Calculated properties

tetragonal WNb2 (I4/mmm, #139); r2SCAN; density of states within about 0.2 eV of the Fermi energy: 0.972 states/eV per atom; mean Fermi velocity ⟨vF⟩: 5.341 10⁵ m/s
hexagonal Li2Ba2SbBi (P-6m2, #187); PBEsol; electron effective mass: 0.32 m₀